Simulation summary

- wurtzite GaN [P63mc], In on Ga's site next to a vacancy of N, in its lowest form at each charge: HSE06 (remark: not checked against measurements) transition level above the valence band top at a hydrostatic volume change of +1.5% (+2/+1) 0.113 eV, transition level above the valence band top at +2% biaxial strain in the (001) plane (+2/+1) 0.173 eV, transition level above the valence band top at +1% strain under uniaxial stress along [100] in the most favourable orientation (+2/+1) 0.025 eV
- copper(I) oxide [Pn-3m, cubic], Na–Zn defect pair (Na_Cu–Zn_Cu), lowest-energy configuration for each charge state: HSE06 (remark: the supercell may bias an open shell's anisotropy; its two charges lie on unlike sites or axes; not checked against measurements) transition level above the valence band top at a hydrostatic volume change of +1.5% (+1/0) 1.453 eV, transition level above the valence band top at -2% biaxial strain in the (001) plane in the most favourable orientation (+1/0) 1.377 eV, transition level above the valence band top at +2% biaxial strain in the (001) plane in the most favourable orientation (+1/0) 1.339 eV, transition level above the valence band top at -1% strain under uniaxial stress along [110] in the most favourable orientation (+1/0) 1.435 eV, transition level above the valence band top at +1% strain under uniaxial stress along [110] in the most favourable orientation (+1/0) 1.438 eV